Calculated properties

Calculations on the etch step (*O)3SiF + HF(g) → (*O)2SiF2 + *OH (HF breaking the Si-O back bond, with a neighbouring group of the surface as the proton's relay) on (101) α-cristobalite SiO2 bearing 4.9 NH2 groups per nm² (supercell cross-section 1.63 nm²) with HSE06-D3(BJ)//r2SCAN+rVV10 with a CCSD(T) cluster correction (remark: r2SCAN+rVV10 missed its lab check on barriers; the surface is metastable, as it has a lower form) yield a ΔE‡ relative to the adsorbed reactants of 1.36 eV, a transition-state energy relative to the separated reactants of 0.76 eV and a reverse activation energy of 0.99 eV.